Computed values

compound	space group	case	measured	method	remark	minimum over k of Ec(k) − Ev(k) in r2SCAN-based G0W0 [eV]	energy difference between the lowest direct and fundamental quasiparticle gaps (G₀W₀, r²SCAN starting point) [eV]
ErHSe	P-6m2	start: r²SCAN	-	G0W0@r2SCAN	4f levels left out	3.33	0.62
B3 AlP	-	start: r²SCAN	smallest direct gap = 3.63 eV (zincblende, at zone centre, extrapolated to 0 K)	G0W0@r2SCAN	-	4.46	1.81